First-principles data

When a Zn atom (bonded to 5 O; to 4 O without the defect; 3.49 Å from the defect) at an O vacancy holding two H (charge +2; as one H on metal and a hydroxyl; the missing O was bonded to 3 In; nearest metals In at 2.1 Å, In at 2.2 Å, In at 2.9 Å, Zn at 3.5 Å and In at 3.6 Å) in In-Zn-O in the amorphous phase (In:Zn at. ratio 1:5) is calculated with r²SCAN (remark: not checked against measurements; a learned potential made the glass; without the cell's charged background, about 0.2 eV higher per unit of positive charge; with the core hole its sign may differ), the Zn 1s binding energy shift in the initial-state approximation, relative to the Zn mean in the pristine film is -0.08 eV and the ΔEB(Zn 1s, initial state) with respect to the same site in the defect-free cell is -0.11 eV. When a Zn atom (with a share of the trapped electrons; neighbours O at 1.92, 2.10 and 2.19 Å; nearest metal In at 2.68 Å; 1.73 Å from the defect) at an O vacancy (charge 0; the missing O was bonded to 1 In and 3 Zn; nearest metals In at 1.4 Å, Zn at 1.7 Å, Zn at 2.1 Å, Zn at 2.4 Å and Ga at 3.7 Å) in a-InGaZnO4 (cooling rate 270 K/ps) is calculated with r²SCAN (remark: not checked against measurements; a learned potential made the glass; with the core hole its sign may differ), the Zn 1s binding energy shift in the initial-state approximation, relative to the Zn mean in the pristine film is 1.32 eV and the ΔEB(Zn 1s, initial state) with respect to the same site in the defect-free cell is 1.06 eV. When a Zn atom (bonded to 4 O; 3.61 Å from the defect) at interstitial H (charge -1; as a hydroxyl; nearest metals Ga at 2.5 Å, Zn at 2.6 Å, Zn at 2.6 Å, In at 2.6 Å and Zn at 2.7 Å) in In-Ga-Zn oxide (amorphous, 1:1:4 metal atomic ratio) is calculated with r²SCAN (remark: not checked against measurements; a learned potential made the glass; it may ionize in a larger cell; metals trap two of the electrons, and in HSE06 such forms are almost never as stable as charge +1; without the cell's charged background, about 0.2 eV higher per unit of positive charge; with the core hole its sign may differ), the Zn 1s binding energy shift in the initial-state approximation, relative to the Zn mean in the pristine film is 0.07 eV and the ΔEB(Zn 1s, initial state) with respect to the same site in the defect-free cell is -0.06 eV. When a Zn atom (with a share of the trapped electrons; neighbours O at 1.96 and 2.07 Å; nearest metal Zn at 2.41 Å; 3.46 Å from the defect) at interstitial H (charge -1; as a hydroxyl; nearest metals Zn at 2.5 Å, Zn at 2.5 Å, Zn at 2.6 Å, Zn at 2.6 Å and Zn at 3.1 Å) in amorphous Ga-Zn oxide (Ga:Zn = 1:5) is calculated with r²SCAN (remark: not checked against measurements; a learned potential made the glass; metals trap two of the electrons, and in HSE06 such forms are almost never as stable as charge +1; includes a lasting rearrangement of the glass; without the cell's charged background, about 0.2 eV higher per unit of positive charge; with the core hole its sign may differ), the Zn 1s binding energy shift in the initial-state approximation, relative to the Zn mean in the pristine film is 0.88 eV and the ΔEB(Zn 1s, initial state) with respect to the same site in the defect-free cell is 0.91 eV. When a Zn atom (bonded to 5 O; to 4 O without the defect; 2.46 Å from the defect) at interstitial H (charge +1; as a hydroxyl; nearest metals Zn at 2.4 Å, In at 2.4 Å, Zn at 2.5 Å, Zn at 2.7 Å and Zn at 2.7 Å) in amorphous In-Ga-Zn oxide (In:Ga:Zn = 1:3:2) is calculated with r²SCAN (remark: not checked against measurements; a learned potential made the glass; without the cell's charged background, about 0.2 eV higher per unit of positive charge; with the core hole its sign may differ), the Zn 1s binding energy shift in the initial-state approximation, relative to the Zn mean in the pristine film is -0.15 eV and the ΔEB(Zn 1s, initial state) with respect to the same site in the defect-free cell is 0.21 eV. When a Zn atom (bonded to 4 O; 2.49 Å from the defect) at interstitial H (charge -1; as a hydroxyl; nearest metals Zn at 2.4 Å, Zn at 2.4 Å, Zn at 2.5 Å, In at 2.7 Å and In at 3.0 Å) in In-Zn-O in the amorphous phase (In:Zn at. ratio 1:1) is calculated with r²SCAN (remark: not checked against measurements; a learned potential made the glass; it may ionize in a larger cell; metals trap two of the electrons, and in HSE06 such forms are almost never as stable as charge +1; without the cell's charged background, about 0.2 eV higher per unit of positive charge; with the core hole its sign may differ), the Zn 1s binding energy shift in the initial-state approximation, relative to the Zn mean in the pristine film is -0.41 eV and the ΔEB(Zn 1s, initial state) with respect to the same site in the defect-free cell is 0.09 eV. When a Zn atom (neighbours O at 1.91, 1.93, 2.06 and 2.11 Å; nearest metal Zn at 2.74 Å; 3.86 Å from the defect) at an O vacancy (charge +2; the missing O was bonded to 1 Ga and 2 Zn; nearest metals Ga at 1.9 Å, Zn at 2.9 Å, Ga at 2.9 Å, Zn at 3.0 Å and Zn at 3.1 Å) in Ga-Zn-O in the amorphous phase (Ga:Zn at. ratio 2:1) is calculated with r²SCAN (remark: not checked against measurements; a learned potential made the glass; without the cell's charged background, about 0.2 eV higher per unit of positive charge; with the core hole its sign may differ), the Zn 1s binding energy shift in the initial-state approximation, relative to the Zn mean in the pristine film is 0.29 eV and the ΔEB(Zn 1s, initial state) with respect to the same site in the defect-free cell is 0.54 eV. We ran r²SCAN on a Zn atom (bonded to 5 O; 3.14 Å from the defect) at an O vacancy holding one H (charge +1; as H on metal; the missing O was bonded to 2 In and 2 Zn; nearest metals Zn at 2.0 Å, In at 2.1 Å, In at 2.4 Å, Zn at 2.6 Å and Zn at 3.1 Å) in In-Ga-Zn oxide (amorphous, 3:1:1 metal atomic ratio) (remark: not checked against measurements; a learned potential made the glass; without the cell's charged background, about 0.2 eV higher per unit of positive charge; with the core hole its sign may differ) and found that its Zn 1s binding energy shift in the initial-state approximation, relative to the Zn mean in the pristine film is 0.26 eV and its ΔEB(Zn 1s, initial state) with respect to the same site in the defect-free cell is 0.12 eV. We ran r²SCAN on a Zn atom (bonded to 4 O; 3.35 Å from the defect) (the lower in shift of 2 such) at an O vacancy holding one H (charge +1; as H on metal; the missing O was bonded to 4 Zn; nearest metals Zn at 1.7 Å, Zn at 2.0 Å, Zn at 2.4 Å, Zn at 2.6 Å and Zn at 3.4 Å) in amorphous In-Zn oxide (In:Zn = 1:3) (remark: not checked against measurements; a learned potential made the glass; includes a lasting rearrangement of the glass; without the cell's charged background, about 0.2 eV higher per unit of positive charge; with the core hole its sign may differ) and found that its Zn 1s binding energy shift in the initial-state approximation, relative to the Zn mean in the pristine film is -0.37 eV and its ΔEB(Zn 1s, initial state) with respect to the same site in the defect-free cell is -0.06 eV. We ran r²SCAN on a Zn atom (bonded to 4 O; 3.13 Å from the defect) at interstitial H (charge -1; as a hydroxyl; nearest metals Zn at 2.3 Å, Zn at 2.6 Å, Zn at 2.6 Å, Zn at 2.6 Å and Zn at 2.7 Å) in In-Zn-O in the amorphous phase (In:Zn at. ratio 1:2) (remark: not checked against measurements; a learned potential made the glass; it may ionize in a larger cell; metals trap two of the electrons, and in HSE06 such forms are almost never as stable as charge +1; without the cell's charged background, about 0.2 eV higher per unit of positive charge; with the core hole its sign may differ) and found that its Zn 1s binding energy shift in the initial-state approximation, relative to the Zn mean in the pristine film is -0.03 eV and its ΔEB(Zn 1s, initial state) with respect to the same site in the defect-free cell is 0.08 eV. When a Zn atom (bonded to 4 O; 3.74 Å from the defect) at an O vacancy holding one H (charge -1; as H on metal; the missing O was bonded to 1 Ga and 3 Zn; nearest metals Zn at 1.5 Å, Zn at 1.6 Å, Zn at 1.8 Å, Zn at 2.0 Å and Zn at 3.3 Å) in Ga-Zn-O in the amorphous phase (Ga:Zn at. ratio 1:2) is calculated with r²SCAN (remark: not checked against measurements; a learned potential made the glass; metals trap two of the electrons, and in HSE06 such forms are almost never as stable as charge +1; without the cell's charged background, about 0.2 eV higher per unit of positive charge; with the core hole its sign may differ), the Zn 1s binding energy shift in the initial-state approximation, relative to the Zn mean in the pristine film is 0.06 eV and the ΔEB(Zn 1s, initial state) with respect to the same site in the defect-free cell is 0.07 eV. We ran r²SCAN on a Zn atom (bonded to 4 O; 3.78 Å from the defect) at an O vacancy holding two H (charge 0; as two H on metals; the missing O was bonded to 1 Ga and 3 Zn; nearest metals Ga at 1.9 Å, Zn at 2.0 Å, Zn at 2.0 Å, Zn at 2.3 Å and Ga at 3.4 Å) in In-Ga-Zn oxide (amorphous, 1:3:6 metal atomic ratio) (remark: not checked against measurements; a learned potential made the glass; with the core hole its sign may differ) and found that its Zn 1s binding energy shift in the initial-state approximation, relative to the Zn mean in the pristine film is -0.32 eV and its ΔEB(Zn 1s, initial state) with respect to the same site in the defect-free cell is -0.07 eV. When a Zn atom (bonded to 4 O; to 3 O without the defect; 3.04 Å from the defect) at an O vacancy (charge 0; the missing O was bonded to 2 In, 1 Ga and 1 Zn; nearest metals In at 1.9 Å, In at 2.2 Å, Ga at 2.4 Å, Zn at 3.0 Å and Zn at 3.4 Å) in amorphous In-Ga-Zn oxide (In:Ga:Zn = 2:1:3) is calculated with r²SCAN (remark: not checked against measurements; a learned potential made the glass; includes a lasting rearrangement of the glass; with the core hole its sign may differ), the Zn 1s binding energy shift in the initial-state approximation, relative to the Zn mean in the pristine film is 0.59 eV and the ΔEB(Zn 1s, initial state) with respect to the same site in the defect-free cell is -0.34 eV. When a Zn atom (bonded to 4 O; 3.58 Å from the defect) at an O vacancy holding one H (charge +1; as H on metal; the missing O was bonded to 1 In, 1 Ga and 1 Zn; nearest metals Ga at 1.8 Å, Zn at 2.0 Å, In at 2.5 Å, Zn at 3.3 Å and In at 3.8 Å) in amorphous In-Ga-Zn oxide (In:Ga:Zn = 5:1:6) is calculated with r²SCAN (remark: not checked against measurements; a learned potential made the glass; without the cell's charged background, about 0.2 eV higher per unit of positive charge; with the core hole its sign may differ), the Zn 1s binding energy shift in the initial-state approximation, relative to the Zn mean in the pristine film is 0.11 eV and the ΔEB(Zn 1s, initial state) with respect to the same site in the defect-free cell is -0.02 eV. We ran r²SCAN on a Zn atom (bonded to 4 O; 3.23 Å from the defect) at an O vacancy holding one H (charge -1; as H on metal; the missing O was bonded to 2 Ga and 1 Zn; nearest metals Ga at 1.9 Å, Zn at 1.9 Å, Ga at 2.4 Å, Zn at 3.2 Å and Ga at 3.3 Å) in Ga-Zn-O in the amorphous phase (Ga:Zn at. ratio 1:1) (remark: not checked against measurements; a learned potential made the glass; metals trap two of the electrons, and in HSE06 such forms are almost never as stable as charge +1; without the cell's charged background, about 0.2 eV higher per unit of positive charge; with the core hole its sign may differ) and found that its Zn 1s binding energy shift in the initial-state approximation, relative to the Zn mean in the pristine film is 0.43 eV and its ΔEB(Zn 1s, initial state) with respect to the same site in the defect-free cell is -0.11 eV. When a Zn atom (bonded to 5 O; 2.16 Å from the defect) at an O vacancy (charge +2; the missing O was bonded to 2 In and 1 Zn; nearest metals In at 2.1 Å, Zn at 2.2 Å, In at 2.6 Å, In at 3.3 Å and In at 3.4 Å) in In-Ga-Zn oxide (amorphous, 10:1:1 metal atomic ratio) is calculated with r²SCAN (remark: not checked against measurements; a learned potential made the glass; without the cell's charged background, about 0.2 eV higher per unit of positive charge; with the core hole its sign may differ), the Zn 1s binding energy shift in the initial-state approximation, relative to the Zn mean in the pristine film is 0.20 eV and the ΔEB(Zn 1s, initial state) with respect to the same site in the defect-free cell is 0.60 eV. We ran r²SCAN on a Zn atom (bonded to 4 O; to 5 O without the defect; 2.99 Å from the defect) at interstitial H (charge -1; as H on metal; nearest metals In at 1.8 Å, In at 2.0 Å, In at 2.9 Å, Zn at 3.0 Å and Zn at 3.0 Å) in In-Ga-Zn oxide (amorphous, 1:1:2 metal atomic ratio) (remark: not checked against measurements; a learned potential made the glass; usually not the lowest form at this charge; includes a lasting rearrangement of the glass; without the cell's charged background, about 0.2 eV higher per unit of positive charge; with the core hole its sign may differ) and found that its Zn 1s binding energy shift in the initial-state approximation, relative to the Zn mean in the pristine film is -0.16 eV and its ΔEB(Zn 1s, initial state) with respect to the same site in the defect-free cell is 0.02 eV. When a Zn atom (bonded to 4 O; 3.99 Å from the defect) at an O vacancy holding one H (charge -1; as H on metal; the missing O was bonded to 3 In; nearest metals In at 1.9 Å, In at 2.0 Å, In at 2.4 Å, In at 2.7 Å and Zn at 4.0 Å) in In-Zn-O in the amorphous phase (In:Zn at. ratio 5:1) is calculated with r²SCAN (remark: not checked against measurements; a learned potential made the glass; the structure isn't a minimum in HSE06; it may ionize in a larger cell; metals trap two of the electrons, and in HSE06 such forms are almost never as stable as charge +1; without the cell's charged background, about 0.2 eV higher per unit of positive charge; with the core hole its sign may differ), the Zn 1s binding energy shift in the initial-state approximation, relative to the Zn mean in the pristine film is 0.30 eV and the ΔEB(Zn 1s, initial state) with respect to the same site in the defect-free cell is 0.04 eV. We ran r²SCAN on a Zn atom (bonded to 4 O; 3.80 Å from the defect) at an O vacancy holding one H (charge +1; as H on metal; the missing O was bonded to 3 In; nearest metals In at 2.0 Å, In at 2.1 Å, In at 2.8 Å, In at 3.3 Å and In at 3.7 Å) in In-Zn-O in the amorphous phase (In:Zn at. ratio 2:1) (remark: not checked against measurements; a learned potential made the glass; without the cell's charged background, about 0.2 eV higher per unit of positive charge; with the core hole its sign may differ) and found that its Zn 1s binding energy shift in the initial-state approximation, relative to the Zn mean in the pristine film is 0.31 eV and its ΔEB(Zn 1s, initial state) with respect to the same site in the defect-free cell is 0.03 eV.